DFT results

formula  symmetry  system  method  remark  eigenvalue of A(¹H) closest to zero [MHz]  intermediate-magnitude principal value of the ¹H hyperfine tensor [MHz]  largest-magnitude eigenvalue of A(¹H) [MHz]
zinc-blende GaAs  F-43m, #216  substitutional O on the As site adjacent to the H interstitial (O_{As}–H_{i}), charge +1, spin 1/2, about Cs symmetry, nucleus: H with 1 O at 0.99 Å, part of the defect, 2.26 Å from the atom with the most spin  HSE  this charge is never the stable one  25.5  -34.6  -35.0
hexagonal BN  -  substitutional C on the N site adjacent to the H interstitial (C_{N}–H_{i}), at the measured lattice, charge -1, spin 1/2, about C3v symmetry, nucleus: H with 1 C at 1.29 Å, part of the defect and with the most spin  HSE  this charge is never the stable one  209  209  272